Computed values

compound & case & theory & remark & result \\
\hline
reaction CH3OH* → CH3* + OH* on Ru(0001) precovered with 1.9 (EtCp) per nm² & 1.59 nm² surface supercell & rev-vdW-DF2 & this method missed its lab check on clean surfaces' barriers; a structure isn't fully relaxed & forward activation barrier from the adsorbed reactant 1.48 eV; reverse E$_a$ relative to isolated adsorbed products 2.30 eV; transition-state level on the energy profile, with the gas-phase reactant as zero 0.93 eV \\
the reaction H2O2* → 2 OH* on Rh(111) & - & rev-vdW-DF2 & this method missed its lab check; the saddle is mainly another motion than the bond's breaking & forward activation barrier from the adsorbed reactant 0.04 eV; transition-state level on the energy profile, with the gas-phase reactant as zero -0.60 eV \\
dissociation of adsorbed MoOBr into adsorbed MoO and Br on Mo(111) & - & RPBE//rev-vdW-DF2 & - & forward activation barrier from the adsorbed reactant 0.43 eV \\
surface reaction RhCl(PF3)* → Rh(PF3)* + Cl* on the Si-terminated MnP-type RhSi(011) surface (axes b < a < c) & - & optB88-vdW//rev-vdW-DF2 & the same calculation in rev-vdW-DF2 missed its lab check & forward activation barrier from the adsorbed reactant 0.30 eV \\
*CHCHCHC → *CCHCHC + *H on the N/Ti-terminated TiN(100) facet & - & r²SCAN+rVV10//rev-vdW-DF2 & the same calculation in rev-vdW-DF2 missed its lab check & forward activation barrier from the adsorbed reactant 1.48 eV \\
reaction CH3C* → CH3* + C* on Si-terminated hexagonal MoSi2(10-11) & - & optB88-vdW//rev-vdW-DF2 & the same calculation in rev-vdW-DF2 missed its lab check & forward activation barrier from the adsorbed reactant 2.02 eV \\
reaction cyclo[CH2CH2CH2CHCH2CH2CHCH]* → cod* + H* on Si-terminated IrSi(011) (axes b < a < c) & cod: 1,5-cyclooctadiene & RPBE//rev-vdW-DF2 & - & forward activation barrier from the adsorbed reactant 1.13 eV \\
reaction Ir(MeCp)* → Ir(cyclo[C(CH2)CHCHCHCH])* + H* on Ir(211) & - & RPBE//rev-vdW-DF2 & - & forward activation barrier from the adsorbed reactant 0.72 eV \\
AlCl2I* → AlClI* + Cl* on the Al-terminated Al3Ta(110) surface & - & optB88-vdW//rev-vdW-DF2 & the same calculation in rev-vdW-DF2 missed its lab check & forward activation barrier from the adsorbed reactant 0.47 eV; transition-state level on the energy profile, with the gas-phase reactant as zero -1.95 eV \\
the reaction SiHI* → SiH* + I* on Ni/Si-terminated NiSi(111) & - & rev-vdW-DF2 & this method missed its lab check & forward activation barrier from the adsorbed reactant 0.34 eV \\
the reaction CH3NCH* → CH3N* + CH* on Si-terminated C49-TiSi2(021) (axes a < c < b) & - & rev-vdW-DF2 & this method missed its lab check & forward activation barrier from the adsorbed reactant 0.67 eV \\
the reaction Al(N(CH3)2)Cl* → AlCl* + N(CH3)2* on Al-terminated θ-CuAl2(001) & - & RPBE//rev-vdW-DF2 & the surface itself rearranges & forward activation barrier from the adsorbed reactant 0.92 eV \\